Computed values

- missing O atom with 2 H atoms added, near the boundary of amorphous HfO2 on amorphous Al2O3, 0.1 angstroms inside the Al2O3 (amorphous) from interface 1: TASK (remark: one site in one model; a metastable level in HSE06; includes a wider rearrangement of the stack; the same calculation in HSE06 missed its lab check) trap energy ET − EV for the +2/+1 transition, with respect to the a-HfO2 valence band 4.97 eV, trap energy ET − EV for the +1/0 transition, with respect to the a-HfO2 valence band 1.08 eV
- N-decorated O vacancy near the interface of amorphous HfO2 on amorphous SiO2, 0.3 angstroms inside the HfO2 (amorphous) from interface 1: TASK (remark: one site in one model; one charge is only metastable; the glass itself may hold the carrier; the same calculation in HSE06 missed its lab check) trap energy ET − EV for the +3/+2 transition, with respect to the a-HfO2 valence band -0.96 eV